Computed values

According to r2SCAN, an O atom (bonded to 1 In and 2 Ga; 3.01 Å from the defect) at an O vacancy (charge +2; the missing O was bonded to 1 In and 2 Zn; nearest metals In at 2.3 Å, Zn at 2.5 Å, Zn at 2.8 Å, Ga at 3.2 Å and Ga at 3.4 Å) in InGaZnO₄ in a low-density amorphous state at 4.75 g/cm³ (remark: such values missed their lab check; a learned potential made the glass) has a quadrupole coupling C_Q of ¹⁷O of -5.23 MHz and a field-gradient asymmetry η of 0.58.